La(SH)S [P21/m] by HSE06 hybrid DFT → calculated band gap Eg 3.40 eV
C22H20N4O6 [P-1] by HSE06 hybrid DFT → calculated band gap Eg 3.30 eV
Y5Sc3 [Cmmm] by r2SCAN meta-GGA → calculated band gap Eg 0.00 eV
AgZrVO5 [C2/c] by HSE06 hybrid DFT → calculated band gap Eg 3.46 eV
ordered Cs0.5Rb0.375Na0.125Br [R-3m] by HSE06 hybrid DFT → calculated band gap Eg 5.37 eV
Ag2ZrSe2S [C2/m] by HSE06 hybrid DFT → calculated band gap Eg 1.50 eV
CsFePdF6 [P312] by HSE06 hybrid DFT → calculated band gap Eg 4.14 eV
MgCoBO4 [Pnma] by HSE06 hybrid DFT → calculated band gap Eg 4.40 eV
C11H11ClN2O4 [P21] by HSE06 hybrid DFT → calculated band gap Eg 4.94 eV
RbLiNpSe3 [P21/m] by HSE06 hybrid DFT → calculated band gap Eg 2.13 eV
EuAlTeO6 [P312] by HSE06 hybrid DFT → calculated band gap Eg 3.36 eV
AgNiF5 [C2/c] by HSE06 hybrid DFT → calculated band gap Eg 1.48 eV